Formula; Space group; System; Method; Remark; Result
Np4SO3; No. 221; Ta replacing Np (next to 4 O and 2 S), 12.5% Ta-doped; HSE06; -; "net μ_spin per cell 28.26 μB; maximum site-projected spin moment 3.475 μB"
(100) Nb3Al2 surface; No. 127; film 17.4 angstroms in thickness; HSE06; -; density of states within about 0.2 eV of the Fermi energy 0.450 states/eV per atom
ordered InSe0.75S0.25; No. 187; Bi replacing Se (site 2 of 3), on 1 of 18 sublattice sites; GAM; -; "theoretical widest gap in the density of states around EF 0.335 eV; theoretical electronic gap between occupied and empty levels 0.000 eV"
CuRhSiS4; No. 74; neutral Rh monovacancy, 56-atom host supercell, chemical potentials taken from the elemental phases; SevenNet-0 (machine-learned potential); -; defect formation energy 2.1 eV
Ca2WO5; No. 5; -; LDA; doubtful: it includes the strain energy of another functional's geometry; ΔEf -3.0 eV per atom
CoNi3Cu2; P3m1; -; PBEsol; -; ΔEf 0.0 eV per atom
(100) Y2ScTe2 surface; No. 127; film 12.0 angstroms in thickness; HSE06; doubtful: it includes the strain energy of another functional's geometry; γ_surf 0.8 J/m^2
InGa5PAs5; No. 1; -; r²SCAN; -; mean atomic volume 23 Å³ per atom
Ti2WCo3Ge3; Amm2; -; HSE06; -; net spin moment 0.3 μB/atom
Hf2IrPd; Cmcm; (010) surface, 9.6 Å film; N12; -; density of states within about 0.2 eV of the Fermi energy 0.960 states/eV per atom
YBiO4; P2/c; (001) surface, 10.9 Å film; r2SCAN+D3(BJ); -; γ_surf 1.4 J/m^2
β-CuCNS; No. 186; Te replacing Cu, on 1 of 8 sublattice sites; HSE06; doubtful: it includes the strain energy of another functional's geometry; substitutional energy 3.0 eV